First-principles data

At the r2SCAN level, the Cl impurity in the bcc-Mo Σ3(110) twist GB (one solute atom per 0.84 nm²) (remark: only its sign was checked against measurements) shows a Rice-Wang change in the work of separation per solute atom (negative if embrittling) (solute left where the cleavage finds it) of -4.49 eV and a change in the work of separation per area (solute left where the cleavage finds it) of -0.85 J/m².